Simulation summary

Task: estimate the DD-PBE0 on HSE06 geometries result for the vacancy-Ag pair (V_Zn–Ag_Zn) in wurtzite zinc monoxide (P6_3mc, hexagonal) (charge +1, spin 1, about C1 symmetry, nucleus: O with 3 Zn at 1.97 to 1.99 Å and 1 Ag at 2.25 Å, 6.25 Å from the atom with the most spin) (remark: the ground state is unsure).
Answer: isotropic ¹⁷O hyperfine coupling a 16.5 MHz, axial ¹⁷O hyperfine coupling b (A∥ = a + 2b) 12.3 MHz, quadrupole coupling eQVzz/h of ¹⁷O -3.89 MHz and net spin on the atom (in its Voronoi cell) -0.149 electrons

Q: What does DD-PBE0 on HSE06 geometries give for the Ti-N pair (Ti_Hf–N_O) in monoclinic hafnium(IV) oxide (P2_1/c, monoclinic) (charge 0, spin 1/2, on the O site with 3 Hf at a mean 2.08 Å, about C1 symmetry, nucleus: O with 1 Ti at 1.87 Å and 2 Hf at 2.12 to 2.19 Å, 2.65 Å from the atom with the most spin) (remark: this charge is never the stable one)?
A: The isotropic ¹⁷O hyperfine coupling a is -13.3 MHz, the axial ¹⁷O hyperfine coupling b (A∥ = a + 2b) is -9.75 MHz, the quadrupole coupling eQVzz/h of ¹⁷O is -1.46 MHz and the net spin on the atom (in its Voronoi cell) is 0.059 electrons.

Task: estimate the r2SCAN on HSE06 geometries result for Al on Hf's site next to Al on Zr's site in HfZrO4 (Pc) (polar orthorhombic phase, Hf and Zr in alternate (001) planes, charge -1, spin 1/2, about C1 symmetry, nucleus: O with 2 Hf at 2.00 to 2.19 Å and 1 Zr at 2.14 Å, 2.69 Å from the atom with the most spin) (remark: this charge is never the stable one; in a test radical the isotropic part was over 25% off the all-electron value).
Answer: isotropic ¹⁷O hyperfine coupling a -12.8 MHz and axial ¹⁷O hyperfine coupling b (A∥ = a + 2b) -10.8 MHz

Task: estimate the DD-PBE0 on HSE06 geometries result for the Ga-C pair (Ga_Al–C_O) in corundum (aluminum(III) oxide) (charge 0, spin 1, about C1 symmetry, nucleus: O with 4 Al at 1.86 to 1.99 Å, 2.73 Å from the atom with the most spin, mean of 2 alike).
Answer: isotropic ¹⁷O hyperfine coupling a -12.3 MHz, axial ¹⁷O hyperfine coupling b (A∥ = a + 2b) -3.33 MHz, quadrupole coupling eQVzz/h of ¹⁷O 2.26 MHz and net spin on the atom (in its Voronoi cell) 0.040 electrons

Task: estimate the DFT-HSE06 result for the Zn-Zn pair (Zn_Ga–Zn_Ga) in β-gallium sesquioxide (charge -1, spin 1/2, on the Ga site with 4 O at a mean 1.84 Å and the Ga site with 4 O at a mean 1.84 Å, about Cs symmetry, nucleus: O with 3 Ga at 1.85 to 1.99 Å, 2.55 Å from the atom with the most spin).
Answer: isotropic ¹⁷O hyperfine coupling a -25.0 MHz, axial ¹⁷O hyperfine coupling b (A∥ = a + 2b) -16.8 MHz, quadrupole coupling eQVzz/h of ¹⁷O 4.23 MHz, field-gradient asymmetry η 0.04, net spin on the atom (in its Voronoi cell) 0.094 electrons and net s spin on the atom (in its PAW sphere) 0.004 electrons

Q: What does DD-PBE0 on HSE06 geometries give for Tc on Zr's site in monoclinic ZrO2 (P21/c) (charge +2, spin 1/2, about C1 symmetry, nucleus: O with 1 Tc at 1.97 Å and 3 Zr at 2.23 to 2.38 Å, 1.97 Å from the atom with the most spin)?
A: The isotropic ¹⁷O hyperfine coupling a is -0.86 MHz, the axial ¹⁷O hyperfine coupling b (A∥ = a + 2b) is -6.56 MHz, the quadrupole coupling eQVzz/h of ¹⁷O is -4.94 MHz and the net spin on the atom (in its Voronoi cell) is 0.025 electrons.

Q: What does PBEsol on HSE06 geometries give for the vacancy-Ti pair (V_Mg–Ti_Mg) in periclase (magnesium monoxide) (charge +1, spin 1/2, about Cs symmetry, nucleus: O with 6 Mg at 2.08 to 2.14 Å, 2.93 Å from the atom with the most spin) (remark: HSE06, which gave the structure, may spread the hole too far)?
A: The isotropic ¹⁷O hyperfine coupling a is -1.73 MHz, the axial ¹⁷O hyperfine coupling b (A∥ = a + 2b) is -7.66 MHz, the quadrupole coupling eQVzz/h of ¹⁷O is -0.88 MHz and the net spin on the atom (in its Voronoi cell) is 0.048 electrons.

Task: estimate the DFT-HSE06 result for the Li-Hf pair (Li_i–Hf_Si) in low quartz (silicon(IV) oxide) (charge 0, spin 1/2, about C2 symmetry, nucleus: O with 1 Si at 1.59 Å, 1 Li at 1.82 Å and 1 Hf at 2.04 Å, 2.04 Å from the atom with the most spin, mean of 2 alike) (remark: this charge is never the stable one).
Answer: isotropic ¹⁷O hyperfine coupling a -23.2 MHz, axial ¹⁷O hyperfine coupling b (A∥ = a + 2b) -4.21 MHz, quadrupole coupling eQVzz/h of ¹⁷O -2.96 MHz, field-gradient asymmetry η 0.40, net spin on the atom (in its Voronoi cell) 0.065 electrons and net s spin on the atom (in its PAW sphere) 0.002 electrons

Q: What does DFT-HSE06 give for the N-Al pair (N_O–Al_In) in bixbyite diindium trioxide (charge 0, spin 1/2, on the In site with 6 O at a mean 2.18 Å, about C1 symmetry, nucleus: O with 4 In at 2.16 to 2.21 Å, 2.86 Å from the atom with the most spin)?
A: The isotropic ¹⁷O hyperfine coupling a is -9.87 MHz, the axial ¹⁷O hyperfine coupling b (A∥ = a + 2b) is -5.77 MHz, the quadrupole coupling eQVzz/h of ¹⁷O is 1.04 MHz, the field-gradient asymmetry η is 0.20, the net spin on the atom (in its Voronoi cell) is 0.032 electrons and the net s spin on the atom (in its PAW sphere) is 0.001 electrons.

Q: What does r2SCAN on HSE06 geometries give for a Cu atom occupying a Ge lattice site in argutite (germanium(IV) oxide) (charge +1, spin 2, about C2v symmetry, nucleus: O with 3 Ge at 1.87 to 1.90 Å, 4.34 Å from the atom with the most spin, mean of 2 alike) (remark: not a gapped ground state in this method; in a test radical the isotropic part was over 25% off the all-electron value)?
A: The isotropic ¹⁷O hyperfine coupling a is -2.39 MHz and the axial ¹⁷O hyperfine coupling b (A∥ = a + 2b) is -0.76 MHz.

Q: What does r2SCAN on HSE06 geometries give for the H-La pair (H_i–La_Zr) in zircon-type ZrSiO4 (charge +2, spin 1, about C1 symmetry, nucleus: O with 1 Si at 1.66 Å and 2 Zr at 2.23 to 2.31 Å, 7.93 Å from the atom with the most spin) (remark: the defect's images may have set the spin's place; in a test radical the isotropic part was over 25% off the all-electron value)?
A: The isotropic ¹⁷O hyperfine coupling a is -36.8 MHz and the axial ¹⁷O hyperfine coupling b (A∥ = a + 2b) is -31.7 MHz.

Task: estimate the DD-PBE0 on HSE06 geometries result for Al on Si's site next to Ti on Hf's site in HfSiO4 (I41/amd) (charge +2, spin 3/2, about C1 symmetry, nucleus: O with 1 Si at 1.66 Å and 1 Hf at 2.11 Å, 3.49 Å from the atom with the most spin).
Answer: isotropic ¹⁷O hyperfine coupling a -17.8 MHz, axial ¹⁷O hyperfine coupling b (A∥ = a + 2b) -34.5 MHz, quadrupole coupling eQVzz/h of ¹⁷O -10.6 MHz and net spin on the atom (in its Voronoi cell) 0.638 electrons

Task: estimate the DD-PBE0 on HSE06 geometries result for the Ga-Al pair (Ga_Sn–Al_Sn) in rutile tin(IV) oxide (P4_2/mnm, tetragonal) (charge -1, spin 1/2, about Cs symmetry, nucleus: O with 1 Al at 2.09 Å, 1 Sn at 2.19 Å and 1 Ga at 2.23 Å, with the most spin).
Answer: isotropic ¹⁷O hyperfine coupling a -52.3 MHz, axial ¹⁷O hyperfine coupling b (A∥ = a + 2b) -133 MHz, quadrupole coupling eQVzz/h of ¹⁷O -13.7 MHz and net spin on the atom (in its Voronoi cell) 0.915 electrons

Q: What does PBEsol on HSE06 geometries give for the Y-Hf pair (Y_La–Hf_La) in hexagonal lanthanum sesquioxide (charge 0, spin 1/2, about C1 symmetry, nucleus: O with 1 Y at 2.23 Å and 3 La at 2.34 to 2.59 Å, part of the defect, 4.9 Å from the atom with the most spin)?
A: The isotropic ¹⁷O hyperfine coupling a is -2.07 MHz, the axial ¹⁷O hyperfine coupling b (A∥ = a + 2b) is -0.14 MHz and the net spin on the atom (in its Voronoi cell) is 0.003 electrons.

Task: estimate the PBEsol on HSE06 geometries result for an Os atom occupying a Ti lattice site in rutile titanium(IV) oxide (P4_2/mnm, tetragonal) (charge -1, spin 1/2, about C2h symmetry, nucleus: O with 2 Ti at 1.89 to 1.95 Å and 1 Os at 2.02 Å, 2.02 Å from the atom with the most spin, mean of 2 alike).
Answer: isotropic ¹⁷O hyperfine coupling a -0.58 MHz, axial ¹⁷O hyperfine coupling b (A∥ = a + 2b) -8.23 MHz, quadrupole coupling eQVzz/h of ¹⁷O -3.39 MHz and net spin on the atom (in its Voronoi cell) 0.060 electrons

Q: What does r2SCAN on HSE06 geometries give for the O-Ge pair (O_N–Ge_Al) in wurtzite aluminium nitride (P6_3mc, hexagonal) (charge +1, spin 1/2, about Cs symmetry, nucleus: O with 3 Al at 1.83 to 1.84 Å, part of the defect, 2.48 Å from the atom with the most spin) (remark: this charge is never the stable one; in a test radical the isotropic part was over 25% off the all-electron value)?
A: The isotropic ¹⁷O hyperfine coupling a is -155 MHz and the axial ¹⁷O hyperfine coupling b (A∥ = a + 2b) is -23.8 MHz.